{"formula": "amorphous In-Zn-O with In:Zn = 2:1", "case": "O atom (bonded to 3 In and 1 Zn at 2.07 to 2.25 Å), sample 3, generated by quenching, no defect introduced", "xc": "r2SCAN with semicore states", "remark": "such values missed their lab check; a learned potential made the glass", "oxygen-17 quadrupolar coupling C_Q [MHz]": -2.27}
{"formula": "amorphous In-Ga oxide (In:Ga = 1:1)", "case": "O atom (bonded to 3 Ga; 3.41 Å from the defect) at interstitial H (charge -1; as a hydroxyl; nearest metals Ga at 2.3 Å, Ga at 2.6 Å, In at 2.6 Å, Ga at 2.7 Å and In at 2.7 Å)", "xc": "r2SCAN", "remark": "such values missed their lab check; a learned potential made the glass; metals trap two of the electrons, and in HSE06 such forms are almost never as stable as charge +1; includes a lasting rearrangement of the glass", "oxygen-17 quadrupolar coupling C_Q [MHz]": 5.24, "ηQ": 0.02}
{"formula": "amorphous In-Ga-Zn oxide (In:Ga:Zn = 1:2:1)", "case": "O atom (bonded to 1 In and 2 Ga; 3.01 Å from the defect) at an O vacancy holding two H (charge +2; as one H on metal and a hydroxyl; the missing O was bonded to 1 In, 1 Ga and 1 Zn; nearest metals Zn at 1.9 Å, Ga at 2.1 Å, In at 2.9 Å, Ga at 3.3 Å and Ga at 3.3 Å)", "xc": "HSE06 on r2SCAN geometries", "remark": "such values missed their lab check; a learned potential made the glass", "oxygen-17 quadrupolar coupling C_Q [MHz]": 6.51}
{"formula": "amorphous In-Ga-O with In:Ga = 2:1", "case": "O atom (bonded to 1 In and 2 Ga at 1.83 to 2.27 Å), sample 7, generated by quenching, no defect introduced", "xc": "LAK on r2SCAN geometries", "remark": "such values missed their lab check; a learned potential made the glass", "oxygen-17 quadrupolar coupling C_Q [MHz]": 5.03}
{"formula": "amorphous In-Zn oxide (In:Zn = 1:5)", "case": "O atom (bonded to 4 Zn; to 5 Zn without the defect; 3.78 Å from the defect) at interstitial H (charge -1; as a hydroxyl; nearest metals Zn at 2.4 Å, Zn at 2.4 Å, Zn at 2.4 Å, Zn at 2.6 Å and Zn at 2.7 Å)", "xc": "HSE06 on r2SCAN geometries", "remark": "such values missed their lab check; a learned potential made the glass; metals trap two of the electrons, and in HSE06 such forms are almost never as stable as charge +1; includes a lasting rearrangement of the glass", "oxygen-17 quadrupolar coupling C_Q [MHz]": 3.81}
{"formula": "amorphous In-Zn oxide (In:Zn = 1:1)", "case": "O atom (bonded to 4 In at 2.12 to 2.22 Å), defect-free, quenched sample 6", "xc": "r2SCAN with semicore states", "remark": "such values missed their lab check; a learned potential made the glass", "oxygen-17 quadrupolar coupling C_Q [MHz]": -1.87}
{"formula": "amorphous In-Ga-Zn-O (In:Ga:Zn = 1:1:2)", "case": "O atom (bonded to 2 In, 1 Ga and 1 Zn at 1.91 to 2.17 Å), sample 7, generated by quenching, no defect introduced", "xc": "r2SCAN with semicore states", "remark": "such values missed their lab check; a learned potential made the glass", "oxygen-17 quadrupolar coupling C_Q [MHz]": -1.03}
{"formula": "amorphous Ga-Zn-O with Ga:Zn = 1:2", "case": "O atom (bonded to 4 Zn; 2.70 Å from the defect) at an O vacancy holding one H (charge +1; as H on metal; the missing O was bonded to 1 Ga and 3 Zn; nearest metals Zn at 1.7 Å, Zn at 2.3 Å, Zn at 2.5 Å, Zn at 2.6 Å and Ga at 3.3 Å)", "xc": "HSE06 on r2SCAN geometries", "remark": "such values missed their lab check; a learned potential made the glass; includes a lasting rearrangement of the glass", "oxygen-17 quadrupolar coupling C_Q [MHz]": 3.84}